DFT results

Task: estimate the PBEsol result for K4CuAgP2 [C2/m] (+0.5% biaxial strain in the (100) plane).
Answer: first-shell K bond distance (max.) 4.046 Å and (100) out-of-plane strain -0.356 %

Q: What does LDA give for K2Se3 [Cmc21]?
A: The first-shell K bond distance (max.) is 3.641 Å.

Q: What does r2SCAN give for lisitsynite (KBSi2O6) (-1.5% strain applied along the [001] axis)?
A: The first-shell K bond distance (max.) is 2.666 Å and the strain averaged over the two transverse directions is 0.272 %.

Task: estimate the PBE result for KLuAg8Sb4 [C2/m] (at 6 GPa).
Answer: first-shell K bond distance (max.) 3.777 Å and (V − V0)/V0 -8.892 %

Task: estimate the PBEsol result for KTlAl2F8 [Cmmm] (biaxial ε∥ = -1%, (001) plane).
Answer: first-shell K bond distance (max.) 2.856 Å and (001) out-of-plane strain 0.488 %

Task: estimate the PBEsol result for KLaZr2O6 [Pmm2] (at a pressure of 2 GPa).
Answer: first-shell K bond distance (max.) 3.534 Å and (V − V0)/V0 -1.344 %

Task: estimate the PBEsol result for KBiHf2O6 [Pmm2] (at a pressure of 2.5 GPa).
Answer: first-shell K bond distance (max.) 3.528 Å and (V − V0)/V0 -1.617 %

Task: estimate the PBEsol result for K2Te3 [Pnma] (+0.75% biaxial strain in the (001) plane).
Answer: first-shell K bond distance (max.) 3.876 Å and (001) out-of-plane strain -0.715 %